Simulation summary

bromoform (CHBr3) [#173], at p = 2 GPa by HSE06+D3 => average electron effective mass 1.05 m_e
LaCuAl4Ge2 [R-3m] by HSE06 => ΔH_f -0.42 eV per atom
MnPtS2 [R-3m] by PET-OMat-S (machine-learned potential) => lowest q = 0 optical phonon frequency ν_opt (minus sign if imaginary) 88.14 cm-1
Fe2Ni5Zn [#139] by MACE-MPA-0 (machine-learned potential) => B_0 170 GPa
Ca2RuPdZn [Imm2] by PBEsol => ΔH_f -0.25 eV per atom
Mg2SiTe4 [I-42m] by WC => theoretical E_g (direct) 1.951 eV
Mn2CoGe [F-43m], at 16 GPa by LDA => volume 10.3 Å³ per atom
La4FeCuCo2Ge8 [#8], under biaxial strain of -1.5% in the (001) plane by PBEsol => theoretical E_g 0.00 eV